According to transition-state theory on r²SCAN+rVV10 (no better than guessing on published processes), the initial uptake of tetrakis(dimethylamido)zirconium with no inhibitor on TiN(111), with a full layer of O in the places of the next N, and H on one O in three versus amorphous SiO2 with 4.1 OH per nm² (precursor at 10 Pa) (remark: this method missed its lab check on sticking probabilities; first steps on ideal surfaces, not a film's selectivity; one patch of a glass that a learned potential made; the slab has a lower form; this approach missed its lab check on selectivity; uptake on SiO2 may be too high; uptake on oxidised TiN is rough) has a log₁₀ of the uptake selectivity ratio, oxidized TiN over SiO2, at 150 °C of 0.0, a log₁₀ of the uptake selectivity ratio, oxidized TiN over SiO2, at 250 °C of 0.0 and a log₁₀ of the uptake selectivity ratio, oxidized TiN over SiO2, at 350 °C of 0.0.